Formula, System, Method, "min. WBI, Zr–O(ligand carboxyl)", Greatest Wiberg BO of any Zr–O(carboxy) bond, Zr–Ow Wiberg bond index (min), Highest Wiberg bond index (WBI) between Zr and a coordinated water molecule
[Zr(C2H3O2)2(H2O)4]²⁺(aq), "dodecahedral, singlet, ligand bound by 4 carboxyl O; ligand, in any protonation state: acetate", ωB97M-V/SMD//B3LYP-D4 with no outer waters, 0.42, 0.44, 0.37, 0.44